Relaxed structures from a DFT study of O on As's site at the Ga core of the perfect 60° dislocation in GaAs (F-43m)

They can include metastable forms and reference structures, such as a clean host or a free molecule. Learned potentials proposed many of the starting structures, and made any amorphous part.

The defect in the dipole's cell (As287Ga288O, charge +1), relaxed in r2SCAN:
576
Lattice="18.9511 -19.7375 -0.8986 22.6495 19.7375 0.508 0 0 16.0337" pbc="T T T"
As 24.886 -0.392 -0.186
Ga 27.121 0.527 -0.194
As 23.047 -3.686 0.024
Ga 18.342 -2.885 0.004
Ga 25.354 -2.829 0.029
Ga 23.197 -6.152 0.147
As 16.105 -3.763 0.087
As 20.64 -16.859 0.205
Ga 23.024 -16.023 0.204
As 23.189 -13.555 0.234
As 25.609 -10.268 0.234
Ga 20.934 -9.443 0.222
As 20.889 -6.981 0.165
As 27.962 -6.908 0.213
Ga 16.265 -6.206 0.222
As 30.345 -3.429 0.181
Ga 16.103 -16.03 0.267
As 16.266 -13.581 0.316
Ga 25.554 -12.763 0.254
Ga 18.578 -12.736 0.26
As 18.626 -10.282 0.263
Ga 27.954 -9.436 0.279
Ga 30.299 -5.998 0.282
O 30.286 3.101 0.301
Ga 14.049 -9.505 0.376
As 14.006 -7.079 0.384
Ga 11.649 -3.025 0.414
As 11.141 -0.65 0.386
As 11.758 -10.33 0.495
Ga 32.854 -2.807 0.481
Ga 9.477 -6.375 0.616
As 7.164 -7.055 0.722
As 9.474 -3.993 0.742
As 33.464 -0.364 0.653
As 40.427 -0.44 0.657
Ga 35.922 0.444 0.673
Ga 32.002 3.887 0.691
As 36.416 2.869 0.824
Ga 5.173 -2.859 0.873
Ga 34.391 6.994 0.93
Ga 1.201 0.443 1.043
As 32.061 6.276 1.017
As 5.711 -0.443 1.069
Ga 8.139 0.326 1.067
As 8.823 2.741 1.139
Ga 29.813 10.277 1.158
Ga 11.359 3.445 1.271
As 11.315 5.999 1.257
Ga 13.651 6.916 1.337
Ga 27.561 7.054 1.258
As 13.657 9.44 1.283
As 27.529 9.477 1.265
Ga 25.333 13.586 1.341
As 18.406 6.147 1.423
As 25.307 6.199 1.379
Ga 20.709 6.981 1.422
As 20.668 9.442 1.387
Ga 16.002 10.261 1.357
Ga 22.97 10.283 1.363
As 23.028 12.738 1.383
As 16.065 12.751 1.355
Ga 18.425 13.548 1.399
As 25.505 16.038 1.417
As 16.258 2.829 1.475
As 23.243 2.865 1.536
Ga 18.561 3.681 1.512
Ga 25.478 3.765 1.488
As 18.622 16.014 1.453
Ga 20.998 16.86 1.462
As 14.451 -0.55 1.551
Ga 16.681 0.38 1.677
As 21.381 -0.438 1.767
As 28.571 -0.052 1.802
Ga 23.638 0.425 1.763
Ga 29.476 2.294 1.79
As 19.53 -3.717 2.029
Ga 21.807 -2.878 1.995
As 26.68 -3.544 2.076
Ga 14.936 -2.937 2.073
Ga 29.057 -2.655 2.133
As 17.186 -16.885 2.246
Ga 19.533 -16.016 2.214
Ga 22.045 -12.721 2.237
As 22.106 -10.251 2.227
Ga 24.441 -9.424 2.226
As 17.421 -7.02 2.225
As 24.424 -6.933 2.165
Ga 19.702 -6.173 2.159
Ga 26.76 -6.067 2.192
As 19.71 -13.558 2.255
Ga 15.153 -12.747 2.328
As 29.118 -10.319 2.3
Ga 17.474 -9.468 2.269
As 31.477 -6.891 2.314
As 15.183 -10.311 2.365
Ga 12.869 -6.278 2.405
As 12.753 -3.864 2.395
Ga 10.629 -9.541 2.526
Ga 33.856 -6.141 2.454
As 34.015 -3.652 2.496
As 10.611 -7.141 2.589
Ga 36.452 -2.876 2.561
Ga 6.076 -6.211 2.75
As 36.96 -0.442 2.673
Ga 39.354 0.419 2.666
Ga 32.951 0.733 2.725
Ga 8.464 -3.1 2.789
As 32.869 3.11 2.85
Ga 35.301 3.78 2.796
As 6.161 -3.78 2.851
As 35.487 6.194 2.922
As 2.273 -0.418 3.039
As 9.052 -0.733 3.093
Ga 4.653 0.435 3.071
As 5.204 2.863 3.103
Ga 7.655 3.619 3.137
Ga 30.968 7.074 3.071
As 30.957 9.48 3.129
As 7.76 6.112 3.163
As 28.701 6.256 3.244
Ga 10.14 6.886 3.24
As 12.671 2.699 3.315
Ga 12.488 10.311 3.267
Ga 26.394 10.301 3.282
As 26.428 12.736 3.327
Ga 13.152 0.228 3.433
Ga 14.991 3.63 3.435
Ga 28.644 3.861 3.411
As 14.879 6.117 3.365
As 21.879 6.16 3.433
Ga 17.206 6.959 3.412
Ga 24.151 7.015 3.389
As 17.18 9.437 3.37
As 24.11 9.461 3.361
Ga 19.507 10.258 3.39
As 19.573 12.724 3.4
Ga 21.901 13.562 3.397
Ga 24.436 16.887 3.436
As 19.775 2.855 3.541
Ga 22.049 3.705 3.521
As 22.099 16.02 3.456
As 26.474 2.925 3.571
As 17.908 -0.449 3.729
Ga 20.168 0.408 3.729
Ga 27.086 0.523 3.704
As 24.866 -0.423 3.794
As 23.033 -3.703 4.026
Ga 18.343 -2.883 4.011
Ga 25.337 -2.853 4.038
As 16.106 -3.758 4.095
As 20.64 -16.861 4.206
Ga 16.063 -16.031 4.232
Ga 23.025 -16.023 4.208
As 23.189 -13.555 4.24
As 25.609 -10.268 4.24
Ga 20.928 -9.45 4.226
As 20.882 -6.989 4.17
As 27.963 -6.909 4.221
Ga 16.269 -6.198 4.229
Ga 23.19 -6.165 4.152
As 30.347 -3.429 4.22
As 16.255 -13.584 4.317
Ga 25.555 -12.763 4.259
Ga 18.569 -12.741 4.261
As 18.62 -10.286 4.267
Ga 27.954 -9.436 4.282
Ga 30.302 -6 4.287
Ga 14.064 -9.486 4.387
As 14.012 -7.065 4.392
Ga 11.649 -3.029 4.42
As 11.142 -0.654 4.393
As 11.778 -10.295 4.511
Ga 32.857 -2.789 4.491
Ga 9.476 -6.38 4.622
As 7.164 -7.063 4.724
As 9.474 -3.997 4.748
As 40.426 -0.441 4.66
Ga 35.925 0.449 4.693
As 33.471 -0.353 4.765
As 36.359 2.88 4.779
Ga 5.174 -2.859 4.88
Ga 1.201 0.441 5.047
Ga 32.052 3.972 5.048
Ga 34.427 7.039 4.962
As 5.712 -0.443 5.076
Ga 8.14 0.327 5.075
As 8.825 2.741 5.147
As 32.113 6.354 5.059
Ga 29.811 10.266 5.16
As 29.843 3.123 5.336
Ga 11.363 3.446 5.28
As 11.316 5.999 5.265
Ga 13.653 6.915 5.346
Ga 27.547 7.065 5.265
As 13.658 9.439 5.292
As 27.519 9.486 5.269
Ga 25.333 13.587 5.347
As 18.405 6.147 5.432
As 25.292 6.202 5.401
Ga 20.707 6.98 5.433
As 20.669 9.441 5.396
Ga 16.003 10.26 5.365
Ga 22.97 10.284 5.372
As 23.028 12.739 5.392
As 16.066 12.75 5.365
Ga 18.425 13.547 5.406
As 25.506 16.038 5.424
As 16.257 2.829 5.484
Ga 18.558 3.682 5.52
Ga 25.362 3.766 5.547
As 18.622 16.013 5.459
Ga 20.999 16.859 5.468
As 14.452 -0.548 5.559
As 23.158 2.854 5.575
Ga 16.681 0.381 5.685
As 21.381 -0.444 5.77
As 28.258 -0.364 5.808
Ga 23.638 0.422 5.757
As 19.528 -3.718 6.036
Ga 21.804 -2.883 6.001
As 26.609 -3.658 6.084
Ga 14.938 -2.933 6.081
As 17.162 -16.879 6.224
Ga 19.515 -16.021 6.206
Ga 22.035 -12.734 6.242
As 22.091 -10.268 6.233
Ga 24.423 -9.453 6.235
As 17.425 -7.015 6.232
As 24.391 -6.977 6.173
Ga 19.704 -6.172 6.167
Ga 26.717 -6.137 6.204
Ga 28.948 -2.765 6.155
Ga 30.232 0.893 6.165
As 19.7 -13.565 6.257
Ga 15.177 -12.727 6.343
As 29.117 -10.318 6.306
Ga 17.485 -9.459 6.278
As 31.477 -6.89 6.323
As 15.199 -10.296 6.374
Ga 12.874 -6.269 6.415
As 12.755 -3.857 6.405
Ga 10.637 -9.522 6.541
Ga 33.855 -6.135 6.462
As 34.013 -3.647 6.506
As 10.616 -7.126 6.601
Ga 36.449 -2.875 6.565
As 36.97 -0.442 6.68
Ga 39.354 0.422 6.668
Ga 6.078 -6.212 6.755
Ga 8.467 -3.1 6.795
Ga 32.547 0.735 6.82
As 6.163 -3.781 6.858
Ga 35.456 3.793 6.854
As 35.534 6.211 6.938
As 2.273 -0.418 7.045
As 33.171 3.079 6.959
As 9.054 -0.732 7.101
Ga 4.652 0.436 7.077
As 5.203 2.864 7.108
Ga 7.654 3.619 7.144
Ga 30.98 7.119 7.097
As 30.962 9.517 7.147
As 7.758 6.112 7.17
Ga 10.139 6.887 7.246
As 12.675 2.702 7.325
Ga 28.703 3.943 7.3
As 28.696 6.339 7.27
Ga 12.487 10.312 7.274
Ga 26.389 10.308 7.291
As 26.427 12.742 7.335
Ga 13.154 0.231 7.443
Ga 14.997 3.631 7.448
As 14.881 6.117 7.376
As 21.874 6.161 7.449
Ga 17.208 6.958 7.423
Ga 24.146 7.023 7.405
As 17.182 9.436 7.38
As 24.106 9.467 7.374
Ga 19.509 10.258 7.401
As 19.574 12.724 7.409
Ga 21.902 13.562 7.405
Ga 24.436 16.887 7.443
As 26.564 2.917 7.515
As 22.099 16.02 7.463
As 19.747 2.851 7.564
Ga 22.007 3.705 7.558
As 17.907 -0.451 7.737
Ga 20.168 0.406 7.735
As 24.819 -0.437 7.815
Ga 27.033 0.497 7.768
As 23.019 -3.712 8.038
Ga 18.343 -2.884 8.019
Ga 25.323 -2.873 8.044
As 16.106 -3.756 8.103
As 20.631 -16.858 8.204
Ga 23.018 -16.025 8.211
As 23.184 -13.559 8.247
As 25.605 -10.277 8.249
Ga 20.929 -9.453 8.237
As 20.877 -6.993 8.18
As 27.958 -6.924 8.23
Ga 16.273 -6.195 8.237
Ga 23.183 -6.174 8.162
As 30.336 -3.441 8.218
Ga 16.13 -16.034 8.263
As 16.276 -13.582 8.329
Ga 25.551 -12.768 8.268
Ga 18.581 -12.739 8.273
As 18.624 -10.285 8.277
Ga 27.952 -9.445 8.293
Ga 30.298 -6.001 8.298
Ga 14.072 -9.48 8.395
As 14.016 -7.06 8.402
Ga 11.651 -3.022 8.431
As 11.142 -0.648 8.403
As 11.787 -10.289 8.519
Ga 32.87 -2.758 8.504
Ga 9.478 -6.37 8.633
As 7.165 -7.048 8.738
As 40.429 -0.437 8.663
As 33.52 -0.34 8.737
Ga 35.923 0.439 8.698
As 9.476 -3.989 8.759
As 36.473 2.86 8.821
Ga 5.173 -2.858 8.887
Ga 32.131 3.973 8.993
Ga 34.443 7.045 8.965
As 5.709 -0.441 9.084
Ga 8.138 0.327 9.082
Ga 1.201 0.442 9.052
As 32.13 6.358 9.065
As 8.821 2.741 9.155
As 29.905 3.109 9.203
Ga 29.812 10.285 9.176
Ga 11.359 3.447 9.288
As 11.314 5.999 9.273
Ga 27.54 7.106 9.284
As 13.657 9.44 9.3
As 27.515 9.517 9.288
As 18.407 6.148 9.447
As 25.304 6.195 9.402
Ga 13.651 6.917 9.354
Ga 20.71 6.981 9.448
As 20.67 9.443 9.409
Ga 16.002 10.261 9.372
Ga 22.971 10.286 9.387
As 23.028 12.741 9.404
As 16.066 12.75 9.37
Ga 18.425 13.55 9.413
Ga 25.334 13.587 9.359
As 25.505 16.039 9.434
As 16.26 2.831 9.504
Ga 18.562 3.683 9.55
Ga 25.421 3.75 9.507
As 18.623 16.016 9.464
Ga 20.998 16.863 9.474
As 14.456 -0.544 9.569
As 23.197 2.859 9.57
Ga 16.688 0.383 9.697
As 21.366 -0.444 9.786
As 28.272 -0.357 9.822
Ga 23.617 0.42 9.778
As 19.525 -3.718 10.047
Ga 21.8 -2.884 10.012
As 26.607 -3.659 10.091
Ga 14.941 -2.93 10.091
Ga 28.948 -2.772 10.15
Ga 30.269 0.896 10.109
Ga 19.544 -16.02 10.225
As 22.093 -10.268 10.244
Ga 24.424 -9.454 10.244
As 17.426 -7.013 10.242
As 24.391 -6.978 10.183
Ga 19.704 -6.172 10.177
Ga 26.717 -6.139 10.21
As 17.211 -16.885 10.251
As 19.709 -13.563 10.27
Ga 15.187 -12.726 10.348
Ga 22.04 -12.733 10.253
As 29.116 -10.322 10.317
Ga 17.488 -9.458 10.287
As 31.476 -6.894 10.331
As 15.204 -10.294 10.382
Ga 12.877 -6.265 10.424
As 12.758 -3.853 10.415
Ga 10.643 -9.518 10.546
Ga 33.855 -6.139 10.467
As 34.021 -3.656 10.507
As 10.619 -7.122 10.609
Ga 36.456 -2.874 10.575
As 36.992 -0.445 10.68
Ga 39.367 0.42 10.679
Ga 6.075 -6.202 10.766
Ga 8.466 -3.096 10.806
Ga 32.588 0.713 10.776
Ga 35.489 3.791 10.844
As 6.161 -3.773 10.868
As 33.208 3.068 10.926
As 35.547 6.21 10.941
As 9.053 -0.729 11.11
As 2.267 -0.414 11.056
Ga 4.648 0.436 11.087
As 5.194 2.864 11.117
Ga 30.995 7.121 11.092
Ga 7.648 3.617 11.152
Ga 28.746 3.928 11.179
As 7.756 6.11 11.179
As 30.968 9.52 11.154
As 12.669 2.702 11.334
As 28.714 6.328 11.253
Ga 10.136 6.885 11.256
Ga 12.485 10.311 11.283
Ga 26.391 10.313 11.313
As 14.878 6.119 11.384
Ga 17.205 6.962 11.432
Ga 24.161 7.011 11.41
As 17.179 9.439 11.388
As 24.113 9.459 11.384
Ga 19.507 10.262 11.409
As 19.572 12.729 11.418
As 26.427 12.747 11.351
Ga 21.9 13.568 11.415
Ga 13.153 0.231 11.451
As 26.603 2.921 11.503
Ga 14.989 3.632 11.458
As 21.887 6.159 11.461
As 22.096 16.026 11.473
Ga 24.434 16.89 11.453
As 19.796 2.86 11.582
Ga 22.076 3.706 11.579
As 17.915 -0.444 11.752
As 24.827 -0.432 11.821
Ga 20.176 0.412 11.757
Ga 27.042 0.501 11.775
As 23.022 -3.707 12.047
Ga 18.347 -2.879 12.031
As 16.11 -3.753 12.114
Ga 25.325 -2.869 12.051
As 20.636 -16.858 12.23
Ga 23.021 -16.025 12.229
Ga 20.93 -9.45 12.247
As 20.878 -6.991 12.19
As 27.959 -6.922 12.238
Ga 16.276 -6.193 12.247
Ga 23.185 -6.171 12.171
As 30.341 -3.439 12.217
Ga 16.145 -16.033 12.269
As 16.277 -13.581 12.339
As 23.186 -13.558 12.259
Ga 25.552 -12.767 12.279
Ga 18.582 -12.737 12.283
As 18.625 -10.283 12.287
As 25.606 -10.275 12.259
Ga 27.952 -9.443 12.302
Ga 30.299 -5.999 12.303
Ga 14.075 -9.479 12.401
As 14.019 -7.058 12.41
Ga 11.651 -3.022 12.44
As 11.142 -0.647 12.411
As 11.791 -10.289 12.524
Ga 32.879 -2.767 12.498
Ga 9.479 -6.37 12.64
As 7.164 -7.044 12.744
As 33.547 -0.357 12.712
As 40.425 -0.436 12.683
Ga 35.94 0.433 12.69
As 9.476 -3.989 12.767
As 36.492 2.856 12.82
Ga 5.172 -2.857 12.899
Ga 32.168 3.963 12.933
Ga 34.447 7.045 12.962
As 5.708 -0.44 13.094
Ga 8.137 0.327 13.092
Ga 1.199 0.443 13.069
As 29.945 3.089 13.085
As 32.137 6.351 13.063
As 8.818 2.742 13.164
Ga 29.814 10.29 13.177
Ga 11.356 3.446 13.297
As 11.312 5.999 13.283
Ga 27.569 7.073 13.285
As 13.655 9.441 13.31
As 27.529 9.493 13.296
As 25.326 6.194 13.414
Ga 13.649 6.918 13.363
As 20.668 9.444 13.415
Ga 16.001 10.263 13.382
Ga 22.97 10.286 13.39
As 23.027 12.742 13.41
As 16.065 12.751 13.379
Ga 18.424 13.551 13.424
Ga 25.332 13.591 13.371
As 25.504 16.042 13.444
As 16.26 2.831 13.504
Ga 18.562 3.683 13.545
As 18.406 6.149 13.451
Ga 20.71 6.983 13.452
As 18.622 16.017 13.477
Ga 20.997 16.864 13.488
As 14.453 -0.545 13.577
As 23.293 2.876 13.604
Ga 25.546 3.759 13.552
Ga 16.683 0.383 13.705
As 21.397 -0.428 13.802
As 28.267 -0.348 13.832
Ga 23.659 0.433 13.799
Ga 21.813 -2.871 14.025
Ga 30.283 0.886 14.025
As 19.536 -3.71 14.058
As 26.613 -3.65 14.098
Ga 14.94 -2.931 14.1
Ga 28.951 -2.758 14.139
Ga 19.529 -16.02 14.246
As 24.394 -6.972 14.192
Ga 19.708 -6.165 14.187
Ga 26.72 -6.131 14.216
As 17.183 -16.88 14.281
As 19.706 -13.562 14.282
Ga 22.039 -12.731 14.264
As 22.094 -10.265 14.254
As 29.117 -10.317 14.327
Ga 17.487 -9.456 14.297
Ga 24.425 -9.449 14.252
As 17.429 -7.011 14.252
As 31.477 -6.887 14.34
Ga 15.182 -12.725 14.357
As 15.2 -10.295 14.392
Ga 12.878 -6.265 14.432
As 12.757 -3.854 14.423
Ga 10.648 -9.513 14.549
Ga 33.856 -6.138 14.477
As 34.018 -3.652 14.516
As 10.621 -7.119 14.617
Ga 36.451 -2.877 14.588
As 36.97 -0.443 14.698
Ga 39.357 0.424 14.698
Ga 32.575 0.7 14.705
Ga 6.076 -6.209 14.776
Ga 8.465 -3.099 14.814
Ga 35.511 3.794 14.833
As 6.161 -3.778 14.877
As 33.243 3.031 14.859
As 35.537 6.208 14.946
As 9.052 -0.732 15.119
As 2.271 -0.415 15.067
Ga 4.651 0.436 15.098
As 5.201 2.864 15.129
Ga 31.002 7.155 15.078
Ga 7.652 3.619 15.164
Ga 28.99 3.922 15.15
As 7.758 6.113 15.19
As 30.973 9.542 15.157
As 12.67 2.7 15.34
As 28.75 6.312 15.27
Ga 10.138 6.888 15.266
Ga 12.486 10.314 15.293
Ga 26.396 10.301 15.314
As 14.878 6.118 15.391
Ga 17.205 6.961 15.438
Ga 24.157 7.016 15.41
As 17.179 9.438 15.396
As 24.112 9.461 15.386
Ga 19.506 10.261 15.416
As 19.572 12.727 15.426
As 26.428 12.737 15.356
Ga 21.9 13.564 15.423
Ga 13.151 0.229 15.459
Ga 14.991 3.631 15.462
As 21.884 6.159 15.46
As 22.097 16.022 15.482
Ga 24.434 16.89 15.463
As 19.782 2.855 15.571
As 26.796 2.962 15.587
Ga 22.057 3.703 15.559
As 17.909 -0.45 15.756
Ga 20.17 0.409 15.757
